| Crystal | Symmetry | System | Theory | Volume per atom [Å³ per atom] |
|---|---|---|---|---|
| Sr₃Au₂O₄ | P3̄m1, trigonal | - | r2SCAN meta-GGA | 20.9 |
| ZnGeO₂ | Pca2₁, orthorhombic | - | r2SCAN meta-GGA | 14.3 |
| Li₂Ti₃VN₆ | C2/m, monoclinic | - | r2SCAN meta-GGA | 9.0 |
| CaAgBi | Pnma, orthorhombic | - | r2SCAN+rVV10 | 26.1 |
| Y₂CoSnO₆ | R3, rhombohedral | - | r2SCAN+U+rVV10 | 12.5 |
| CuTaF₈ | P2/c, monoclinic | - | r2SCAN+rVV10 | 12.4 |
| CoMoF₇ | Cmmm, orthorhombic | - | r2SCAN+U+rVV10 | 11.9 |
| SrBiNbO5 | Pca21 | - | r2SCAN meta-GGA | 14.5 |
| ScIr₅PtSnB | Imm2, orthorhombic | - | r2SCAN meta-GGA | 14.6 |
| Ga₃AlO₃ | C2/m, monoclinic | - | r2SCAN meta-GGA | 12.7 |
| Ga3VO6 | Pna21 | - | r2SCAN+U | 10.3 |
| BaPt2O5 | C2/c | - | r2SCAN meta-GGA | 15.5 |
| V₂NiIn₅ | P4/mbm, tetragonal | - | DFT-LDA | 17.5 |
| Y₃TiO₆ | Cmc2₁, orthorhombic | - | r2SCAN+U | 13.3 |
| Cd5MnO4(OH)7F2 | P3m1 | - | r2SCAN+rVV10 | 13.3 |
| LiAlB₄C₄ | Cmce, orthorhombic | - | r2SCAN meta-GGA | 8.7 |
| FeSi₂P₆ | P1, triclinic | without spin polarization | r2SCAN+rVV10 | 15.7 |
| YNbCo | P4/mmm, tetragonal | - | r2SCAN meta-GGA | 19.2 |
| Be₂SiON₂ | Pmc2₁, orthorhombic | - | r2SCAN meta-GGA | 7.9 |
| Sr3O2(SO4) | P-1 | - | r2SCAN meta-GGA | 15.2 |
| IrIBr₂ | C2/m, monoclinic | without spin polarization | r2SCAN+rVV10 | 28.3 |
| SrScO2 | Pmn21 | - | r2SCAN meta-GGA | 18.3 |
| Be₃Sb₂P₄ | P1, triclinic | - | r2SCAN+rVV10 | 18.9 |
| LaAgMgSe₃ | Cmcm, orthorhombic | - | r2SCAN+rVV10 | 23.1 |
| Y₄Zr₃O₁₂ | P1̄, triclinic | - | r2SCAN meta-GGA | 13.3 |
| Lu₄O₅ | I4/m, tetragonal | - | r2SCAN meta-GGA | 13.5 |
| La₂FeS₄ | P1̄, triclinic | - | HSE06+D3 | 23.5 |
| Cu2ZnO2 | P212121 | - | r2SCAN+rVV10 | 12.4 |
| W3N5 | P4/nmm | - | r2SCAN meta-GGA | 13.2 |
| Ga₂TiO₄Se | Ibam, orthorhombic | - | r2SCAN+U+rVV10 | 13.3 |
| NiZrWN4 | P4122 | no spin | r2SCAN meta-GGA | 11.4 |
| Co₂Au₂O₅ | C2/m, monoclinic | - | r2SCAN+U | 11.8 |